{"compound": "Mn3Co2IrSi6", "space_group": "C2/m, monoclinic", "method": "r2SCAN+rVV10", "remark": "doubtful: it includes the strain energy of another functional's geometry", "energy of mixing from MnCoSi2 and MnIrSi2 in the P4/mmm structure [meV/atom]": 16.05}